1. (001) monoclinic vanadium tetraphosphide surface [C2/m, monoclinic], 19.5 Å slab: MACE-MPA-0 (machine-learned potential) E_surf 1.37 J/m²
2. (101̄0) hexagonal Sn₃NiPd₂La₃ surface [P6̄2m, hexagonal], 19.7 Å slab: r²SCAN+rVV10 E_surf 1.31 J/m²
3. (101̄0) hexagonal Al₃CoLa₃Si₂ surface [P6̄2m, hexagonal], 6.1 Å slab: r²SCAN+rVV10 E_surf 1.27 J/m²
4. (010) orthorhombic Co₂YLa surface [Amm2, orthorhombic], 4.0 Å slab: optB86b-vdW (remark: doubtful: it includes the strain energy of another functional's geometry) E_surf 1.34 J/m²